Calculated properties

- Sb2Se2Te (space group #160), rhenium atom occupying an antimony lattice site (next to 6 Se), site fraction 1/14: r2SCAN+rVV10 lattice constant a 4.100 angstrom, lattice parameter c 29.30 angstrom, ⟨d_NN⟩ (dopant site, 6-fold coordination) 2.565 angstrom, relative variation of the volume per atom -1.752 %
- Ir2CoZn, (100) film, thickness ≈ 9 Å, Mn substituted for the outermost Co: DFT (PBEsol) (remark: doubtful) net magnetization 0.26 μ_B/atom